PBEsol gives ordered Mg₀.₅Zn₁.₅Pt (P6/mmm, hexagonal) a bulk elastic modulus of 132 GPa.
SCAN0 gives Cs₃Ag₃P₂ (cesium silver phosphide) (R-3m, rhombohedral) a calculated bandgap energy of 2.97 eV.
PET-OMat-S (machine-learned potential) gives VCuAs (vanadium copper arsenide) (P4/nmm, tetragonal) a bulk elastic modulus of 113 GPa.
SevenNet-l3i5 (machine-learned potential) predicts that ordered Mo₁.₅W₁.₅Pt (R32, rhombohedral) has a mean atomic volume of 15.9 Å^3/atom.
PBEsol gives Hf₂TiCN₂ (Imm2, orthorhombic) (remark: without LO-TO splitting) an ω_max(Γ) of 649 1/cm.
r²SCAN predicts that Mg₄Zn₂Te₃S₃ (P1, triclinic) has a minimum optical phonon frequency ω_min at the Γ point (imaginary modes negative) of 51.89 1/cm, an average electronic part of the relative permittivity of 5.176 and a long-wavelength index of refraction (isotropic average) of 2.275.
PBEsol predicts that LaNi₂Ga₂ intermetallic (I4/mmm, tetragonal) (fixed LaAg₂Ga₂ cell) has a minimum optical phonon frequency ω_min at the Γ point (imaginary modes negative) of -33.02 1/cm.
PET-OMat-S (machine-learned potential) gives ordered YTe₀.₅Se₀.₅ (R3m, rhombohedral) (+1.5% [11-20] uniaxial strain, lateral dimensions fixed) an E_strain of 1.851 meV/atom and a uniaxial stress (+ tensile, − compressive) of 1.458 GPa.